Calculated properties

A gain peak (mostly the up-and-down vibration of H bonded to three Co) in the infrared difference spectrum (after less before, reacting groups only, field normal to the surface, 20 cm-1 line width) of the step aniline → NHPh* + H* (aniline dissociates at a bond to H) on bare Co(0001) (0.8 nm² cell) was studied in r²SCAN+rVV10 (remark: such values missed their lab check in r2SCAN+rVV10; the product may have lower forms), where its harmonic wavenumber equals 1158 1/cm.
ZrSi2 [Cmcm, orthorhombic] (C49-type, c < a < b, shear on the (010) plane in the [100] direction, all other stresses relaxed) was studied in DFT (r2SCAN), where its strain normal to the shear plane at 1.4% shear strain equals 0.0 %, its strain normal to the shear plane at 3.5% shear strain equals 0.2 %, its strain normal to the shear plane at 7% shear strain equals 0.7 %, its strain normal to the shear plane at 10.5% shear strain equals 1.5 %, its strain normal to the shear plane at 14% shear strain equals 2.7 % and its strain normal to the shear plane at 17.5% shear strain equals 4.4 %.
Fe(Mo) in Mo2N [I41/amd, tetragonal] was studied in DFT (r2SCAN) (remark: not checked against measurements; the host's order may not be its lowest; the perfect host can distort, which makes this less sure; the ideal crystal is unstable in this method; may not be converged with the cell's size), where its Fe impurity formation energy, referenced to bulk Fe and bulk Mo equals 0.24 eV.
Within rev-vdW-DF2, NO on Ru(0001) with 3.1 Me-amd nm⁻² preadsorbed (1.59 nm² cell, Me-amd: N,N'-dimethylacetamidinate) (remark: the layer rearranges into a higher form than its reference, and a lower one may exist) is found to have a Bader charge on the adsorbate (net) of -0.84 e, a ΔΦ_ads of -0.05 eV and a highest unscaled harmonic adsorbate frequency ω_max of 1267 1/cm.
the gas-phase dissociative ionization e⁻ + InCl3(OMe2) → InCl3⁺ + Me2O + 2 e⁻ was studied in CCSD(T)//ωB97X-D3(BJ) (remark: not checked against measurements), where its thermochemical threshold at 0 K equals 12.20 eV.
bilayer WSSe with the Se–Se interface (S–W–Se/Se–W–S) and AbA BcB stacking (vertical pressure Pz = 2 GPa, site labels in bottom-up order, uppercase anions) was studied in HSE06 on r²SCAN+rVV10 geometries (remark: not checked against measurements), where its calculated electronic band gap equals 1.90 eV.
Within PBEsol on r²SCAN+rVV10 geometries, a missing O atom at the (010) 180° domain wall of ferroelectric orthorhombic HfO2 (space group Pca2₁) (with the tetragonal pattern kept and the polar layers in register, at -1% biaxial strain across the polar axis, charge 0, defect at (0.25, 0.75, 0.25) of the non-polar parent's cell, 3-fold O site, one defect per 53 Å² of wall, wall moving with oxygen staying in its cation tetrahedron) (remark: not checked against measurements) is found to have an energy barrier for the domain wall to step through the defect in the easier direction of 0.095 eV, an activation energy for the domain wall to step through the defect (harder direction) of 0.095 eV, an overall energy barrier for the domain wall to pass the defect, easier direction of 0.245 eV, an overall migration barrier of the domain wall past the defect in the harder direction of 0.246 eV and a domain-wall motion barrier without the defect, for the same wall area of 0.182 eV.
A Hf atom (bonded to 4 Cl, and to 2 Pt of the surface) of intact adsorbed HfCl4 on bare Pt(111) slab (adsorbed at a surface density of 0.94 × 10¹⁴ per cm²) was studied in r²SCAN+rVV10, where its shortest Hf–Cl bond length equals 2.33 angstrom, its maximum Hf–Cl bond length equals 2.51 angstrom, its minimum Hf–Pt bond distance to the substrate equals 2.52 angstrom, its d_max(Hf–Pt_surf) equals 2.95 angstrom and its vertical offset Δz from the highest non-H atom of the pre-adsorption surface equals 2.4 angstrom.
Within DFT (PBEsol), the band of the O-H stretch of OH bonded to Ga and In (mixed with the O-H stretch of OH bonded to two Zn; one mode per cell) at the reacting site after the step O-H* + O-SiH3* → (O)2SiH2* + H2 (earlier: SiH3(NiPr2) binds at O-H and loses NiPr2 as HNiPr2) on InGaZnO4 (amorphous, surface OH: 6.9 nm⁻²) (supercell cross-section 1.2 nm²) (remark: not checked against measurements; one small patch, and a learned potential made the glass; the product may have lower forms; rough, from few k-points) is found to have an IIR per cell (in-plane, x + y) of 46 km/mol.
layered hexagonal GaN co-doped with 8.33 cat% Zn and 8.33 cat% Si, held flat (pinned to the wurtzite polymorph's (0001) surface mesh, biaxial in-plane strain of +2%, cation disorder from a single Ga40Zn4Si4N48 SQS) was studied in DFT (PBEsol) (remark: not checked against measurements), where its relative energy with respect to the wurtzite film equals 433.0 meV per formula unit.
Within PW6B95-D3(BJ)//ωB97X-D3(BJ), gas-phase SiH2Cl2 activation by Ru(CH2CHCH2)2 through oxidative addition to yield Ru(CH2CHCH2)2(SiH2Cl)Cl (remark: the same calculation in ωB97M-V missed its lab check on transition metals' reaction enthalpies; a species has a lower, rearranged form) is found to have a heat of reaction ΔH at 298 K of -116.5 kJ mol⁻¹.
thermal ALD of Mo on Mo(321) from MoO2Cl2, then O2, then H2 (doses: 10 Pa for 2 s then 100 Pa for 10 s then 100 Pa for 10 s, with 5 s purges) was studied in a mean-field microkinetic model on RPBE//rev-vdW-DF2 (worse than guessing on published processes) (remark: this model missed its lab check; every site acts as a step edge in the model; saturation is unsure, as dense layers rebuild the surface; no growth of Mo, with solid Mo4O11 favoured; that may be false, as this functional puts deposition too far uphill), where its net Mo GPC at 400 °C equals -0.013 atoms/nm².
Within RPBE on rescaled r²SCAN geometries, a freestanding 1.13 nm thick membrane with (112) surface orientation, made of NbAs [I41md, tetragonal] (thickness: 10 atomic layers, termination: asymmetric (Nb on top), adsorbate: F (ordered, top side only), coverage: 3.2 atoms/nm²) (remark: functionals differ widely on its moments) is found to have a highest atom-resolved magnetic moment of 0.41 μ_B, an algebraically smallest magnetic moment on any atom (largest moment defined as positive) of -0.02 μ_B and a Σμ_i over all atoms in the 21-atom cell of 0.67 μ_B.
In–N bond cleavage in InF2(H2O)-NHIn(OH)2(H2O) (a cluster model of InN) by H3PO4 in aqueous solution (3 additional explicit water molecules, 1 M etchant, pathway in which the metal first binds the incoming group) was studied in ωB97M-V/C-PCM//B3LYP-D4 (remark: this method missed its lab check; the metal has fewer neighbors than in many solids, so may react far more easily than its film; the metal may hold too few waters; ωB97M-V's barriers on metals are below measured ones; forms with a further bridge, which can be much lower, were left out), where its Δ‡G at 25 °C (greatest increase from the reactants or any preceding local minimum, counting those off the path) equals 95.8 kJ mol⁻¹ and its log10 of the Eyring rate constant per bond (s⁻¹) at 25 °C and 1 M etchant equals -4.0.
substitutionally Mo-doped Zn2SnO4 (P4122) (12.5% of Zn sites, 3.1×10²¹ cm⁻³) (neutral impurity under periodic boundary conditions, site surrounded by 6 O, cell held at the undoped r2SCAN lattice, without spin-orbit coupling) was studied in LAK on r²SCAN geometries (remark: the same calculation in HSE06 missed its lab check), where its BM shift (undoped host, RBA, same electron density n) equals 1.902 eV, its m*_opt (undoped host, rigid bands, same electron concentration) equals 0.575 m₀ and its ħω_p (unscreened, undoped host in the RBA, equal electron density) equals 2.72 eV.
Mo(CO)6 adsorbed on bare β-Si3N4(0001) (coverage 0.67 per nm², intact) was studied in rev-vdW-DF2//r²SCAN+rVV10 (remark: not checked against measurements; the surface is metastable, as it has a lower form; at best metastable, as a reacted form is lower in r2SCAN+rVV10), where its Ead (negative values indicate attraction to the surface) equals -4.67 eV.
Within DFT (r2SCAN), zinc blende AlN with Mg on 37.5% of the cation sites and W on 12.5% of the cation sites (stress-free, one quasi-random Al24Mg18W6N48 cell) (remark: not checked against measurements) is found to have an energy above the wurtzite phase of 1.6 meV per formula unit.
Within ωB97M-V//ωB97X-D3(BJ), an intermediate of the gas-phase ligand exchange Ni(acac)2 + SiH3N(CH3)2 → Ni(N(CH3)2)(acac) + SiH3OC(CH3)(CHC(CH3)(O)) (triplet, with both the old and the new bonds; acac: acetylacetonate) (remark: not checked against measurements; a ground state's spin is unsure) is found to have an enthalpy relative to the separated reactants at 298 K of -15.3 kJ mol⁻¹.
Within r²SCAN+rVV10 on rescaled r²SCAN geometries, oxygen trapped by the tantalum vacancy in Ta2C [P-3m1, trigonal] (O with 5 Ta and 1 C neighbors, host C shifted to off-lattice positions) (remark: not checked against measurements) is found to have an interstitial O–vacancy binding energy without zero-point correction (positive = attractive) of 1.48 eV and a vacancy trap binding energy for the oxygen interstitial (attraction positive, r2SCAN ZPVE included) of 1.53 eV.
As(i) in Al7BN8 [Cm, monoclinic] (ordered alloy) was studied in r²SCAN with HSE06 band edges (remark: a lower state may be missing; an unsure finite-size correction), where its zero-phonon transition energy for electron capture by the q = +3 defect equals 2.99 eV, its relaxation energy E_rel (electron capture, initial charge +3) equals 1.74 eV, its mean energy of the phonons coupled to electron capture by a center of charge +3 equals 61 meV, its lower bound on the Huang–Rhys factor S for electron capture in charge state +3 equals 28.7, its classical ΔEb for nonradiative electron capture at charge +3 equals 0.22 eV and its luminescence band width at 300 K for capture of an electron by the defect with charge +3 equals 0.84 eV.
gaseous Cr(CO)5(N2) (name: pentacarbonyl(dinitrogen)chromium) was studied in B2GP-PLYP-D3(BJ)//ωB97X-D3(BJ) (remark: not checked against measurements), where its first adiabatic ionization energy equals 8.96 eV.
wurtzite Al0.75Sc0.25N with C and O substituting for 2.08% and 2.08% of the anions, respectively (stress-free, Al36Sc12CN46O SQS supercell, one configuration) was studied in HSE06 on r²SCAN+rVV10 geometries (remark: this method missed its lab check), where its calculated electronic band gap (counting any defect levels) equals 3.88 eV.
gaseous SnCl3(dmae) (name: trichloro(2-dimethylaminoethoxo)tin) was studied in binary-encounter-Bethe (BEB) theory on G0W0 levels//ωB97X-D3(BJ) (remark: not checked against measurements), where its electron energy at which the ionization cross section peaks equals 72 eV.
Within LDA on r²SCAN+rVV10 geometries, a free-standing (-111) film of 6 cation layers cut from monoclinic (P21/c) ZrO2 (bare, doped with 2 Ga for Zr and 1 O vacancy per 44 Å² cell, dopants in the second cation layer) (remark: not checked against measurements) is found to have a solution energy per gallium atom from β-Ga2O3, releasing monoclinic ZrO2 of 1.021 eV per Ga and a change in the vacuum level difference across the slab relative to the undoped slab (surface closer to the dopants minus surface farther away) of 0.11 eV.